Calculated properties

* Mn₂Ru₂PtNi₃ [C2/m]: GGA-PBEsol mean distance from the Ru site to its 12 nearest neighbours 2.590 Å
* indium fluoride (InF₃) [R3̄c], +1.5% equibiaxial strain in (0001): DFT-LDA energy relative to the unstrained cell 0.217 meV/atom, mean in-plane stress, positive in tension 0.316 GPa
* ZrSe [P6₃/mmc]: PET-OMat-S (machine-learned potential) formation energy -1.30 eV/atom
* In₃GaAs₂Sb₂ [Pmm2], under uniaxial strain of +0.5% in the [010] direction: GGA-PBEsol calculated band gap 0.00 eV
* T-yttrium niobate, P = 6 GPa: HSE calculated smallest direct gap 5.777 eV; vs observed: YNbO4 (C2/c) at ambient pressure: band gap = 4.1 eV
* Ag3Mn3VS8 [R-3m], +1.5% biaxial strain in the (0001) plane, other dimensions held: HSE calculated band gap 0.00 eV
* Tl₂CuMnCl₆ [C2/m], uud state: DFT-LDA calculated band gap 0.00 eV
* dicalcium nitride (Ca₂N) [R3̄m]: DFT-LDA density of states within about 0.2 eV of the Fermi level 0.308 states/eV per atom, mean Fermi velocity 4.495 10⁵ m/s